Computed values

Compound & Case & Method & Remark & Nearest-neighbour distance d_NN of As (neighbour: Ti), charge -1 [Å] & off-center distance of the As dopant, charge state -1 [Å] \\
\hline
tetragonal barium metatitanate & As dopant on an O site (AsO), at the 1b Wyckoff position with 2 Ti nearest neighbours, average distance 2.05 Å & HSE & the perfect host is probably unstable at 0 K & 2.23 & 0.11 \\